At the HSE06 hybrid DFT level, tetragonal Ba2InO3F (No. 129) shows a ΔE_f of -2.61 eV per atom.
According to DFT (PBEsol), the rhombohedral TiTaRe2 (11-26) surface (No. 166) has a work function φ of 4.07 eV.
At the r²SCAN+U level, monoclinic LiCu3Ti2O6 (No. 12) shows a bulk elastic modulus of 125 GPa.
At the r²SCAN+rVV10 level, KNaRuOsO6 (R-3) shows a volume of 12.9 Å^3/atom.
According to r²SCAN+U with independent particles and r²SCAN+U's gap, monoclinic Ti3O4 (No. 12) has a variation of the optical absorption onset with polarisation of 0.15 eV, a high-frequency dielectric constant ε_∞ in the independent-particle approximation of 9.99, an absorption coefficient at 589 nm of 36.90 per μm and a theoretical maximum solar cell efficiency for a film 30 nm thick of 8.3 %.
At the r2SCAN meta-GGA level, monoclinic LiIn3AlGeSb3 (No. 8) shows a volumetric mass density of 5.16 g/cm3, a decomposition energy (negative if stable) of 31 meV per atom and an energy of cohesion of 2.90 eV per atom.
According to HSE06 hybrid DFT, monoclinic SrMgBeAl2N4 (No. 10) has a static dielectric constant κ of 15.2.
At the r2SCAN meta-GGA level, tetragonal Ag4Zn (No. 87) shows a ΔE_f of -0.01 eV per atom.
At the r2SCAN meta-GGA level, the tetragonal Li2Ti3Pt2AuIn3 (116) surface (No. 119) shows a γ_surf of 1.66 J/m².
At the r²SCAN+rVV10 level, triclinic GaAlH4S2BrCl5 (No. 1) shows a bulk elastic modulus of 10 GPa.
According to DFT (PBEsol), the monoclinic NaV2Te4 (100) surface (No. 12) has a work function φ of 2.33 eV.
According to r2SCAN meta-GGA, RbNaAl2(CN2)4 (P21212) has a G of 35 GPa and an E of 94 GPa.
At the HSEsol level, cubic HfSi (No. 216) shows a high-frequency dielectric constant ε_∞ of 18.10, a lowest zone-centre optical mode frequency of 309 cm⁻¹ and a max. Gamma-point phonon frequency (incl. LO/TO splitting) of 361 cm⁻¹.
According to r2SCAN meta-GGA, monoclinic CsRbAgIn3Te6 (No. 15) has a net spin moment of 0.00 μB/atom.
According to r²SCAN+D4, hexagonal GaSiAsSe (No. 187) has a ΔE_f of -0.39 eV per atom.
At the r²SCAN+rVV10 level, tetragonal CHB (No. 129) (temperature: 300) shows a κ_L (avg., isotopically pure, 300 K, r2SCAN-BTE) of 156.37 W m-1 K-1, a four-phonon scattering fraction for heat-carrying modes at room temperature from the Boltzmann transport equation with r2SCAN of 11.7 % and a phonon mean free path at 50% cumulative lattice thermal conductivity at room temperature (BTE, r2SCAN) of 84.3 nm.
At the r²SCAN+U with independent particles and r²SCAN+U's gap, where absorption reaches 1 per μm level, Ti2O3 (Immm) (gap: own, wavelength: 380, thickness: 30) (remark: 0.52 eV above the gap) shows an absorption onset (α = 1 μm⁻¹) of 1.24 eV.
At the r2SCAN meta-GGA level, rhombohedral In2Mo6Se7 (No. 146) shows a calculated smallest direct band-gap energy E_g,dir of 0.82 eV.
At the r2SCAN meta-GGA level, rhombohedral PZT (Pb4Zr3TiO12) (No. 161) shows a volumetric mass density of 7.85 g/cm3, a decomposition energy (negative if stable) of 36 meV per atom and an energy of cohesion of 6.01 eV per atom.
At the r2SCAN meta-GGA level, tetragonal Ge4Si (No. 92) shows a volume of 22.6 Å^3/atom.
At the r²SCAN's bands fitted to HSE06's (with spin-orbit coupling) level, SnGeTe2 (R3m) (temperature: 300, bands: hse06, carriers: electrons, doping: 19) shows a SOC-included HSE06 gap of the input bands of 0.40 eV.
At the r²SCAN+rVV10 level, tetragonal CaO2 (No. 139) shows a ΔE_f of -2.15 eV per atom. As measured, it has a formation enthalpy of -652.7 kJ/mol (C11, 298.15 K).
At the a thermal average over PBEsol's bands (fitted to HSE06's, with spin-orbit coupling) level, rock-salt SrTe (Fm-3m) (carriers: holes) shows a hole conductivity effective mass (HSE06 bands) of 0.541 m_e.
At the r²SCAN, for the best-conducting or the mean polarisation level, Cu12MgAl3S15Cl (R3m) shows an energy ħω_pl of the lowest plasma resonance (highest-conductivity or mean polarisation) of 1.93 eV.